DFT results

r2SCAN+rVV10//rev-vdW-DF2 gives the Langmuir–Hinshelwood step acac(a) + HCOOH(a) → Hacac(a) + HCOO(a) over Ru(0001) (Hacac: acetylacetone (enol), acac: acetylacetonate) (remark: not checked against measurements) a reaction energy E<sub>rxn</sub>, non-interacting separate adsorbates of -0.56 eV.